1. CoPtSi2 [Pmc2_1, orthorhombic]: r2SCAN meta-GGA electronic density of states near the Fermi level (within about 0.4 eV) 0.211 states/eV per atom
2. SnZnSe2 [R3m], sheet, 4 layers: revPBE+D3(BJ) (remark: doubtful) work function φ 3.86 eV
3. antifluorite Mg2Sn [Fm-3m], (111) surface, 7.8 Å film: DFT (PBEsol) surface energy 0.52 J/m²
4. Ti4CN3 [C2/m, monoclinic]: SevenNet-0 (machine-learned potential) (remark: without LO-TO splitting) highest Γ-point phonon frequency 617 1/cm
5. Ga2NP [P3m1, trigonal], (11-20) surface, 5.3 Å thick film: CHGNet 0.3.0 (machine-learned potential) surface energy 0.27 J/m²
6. BN (boron nitride), oxygen substitutional on nitrogen (ON) in a sheet, 1-in-16 replacement: vdW-DF-C09 total magnetic moment per cell 1 μ_B, largest on-site spin moment 0.088 μ_B
7. HfZrS4, sheet: DFT (PBEsol) a 3.612 Å, b 6.258 Å, nearest-neighbor distance averaged over all atoms 2.530 Å, geometric thickness (center to center of the outermost atoms) 2.899 Å, avg. distance from S to its 3 NNs 2.538 Å
8. Si2GeSn [P3m1, trigonal]: MACE-MPA-0 (machine-learned potential) mean atomic volume 24.8 Å³/atom
9. In2SbI, selenium substitutional on iodine (SeI) in a sheet, 25% Se-doped: r2SCAN meta-GGA (remark: doubtful: the moment doesn't fit the electron count, so bands are partly filled on this k-mesh) total magnetic moment per cell 0.556 μ_B, largest on-site spin moment 0.062 μ_B
10. MgSe2O5 (magnesium diselenite) [Pbcn, orthorhombic], neutral magnesium interstitial (Mg_i), 32-atom supercell, elemental reference states: DFT (PBEsol) defect formation enthalpy ΔHf -1.62 eV
11. CuAu-ordered AlGaAs2 [P-4m2], neutral As vacancy, 32-atom cell, from the pure elements: DFT-LDA (remark: doubtful: it includes the strain energy of another functional's geometry) defect formation enthalpy ΔHf 4.01 eV
12. Ga4Se3S [Pm, monoclinic], arsenic substitutional on selenium (AsSe) (site 3 of 3), 1-in-12 replacement: DFT-LDA (remark: doubtful) total magnetic moment per cell 0.000 μ_B, largest on-site spin moment 0.000 μ_B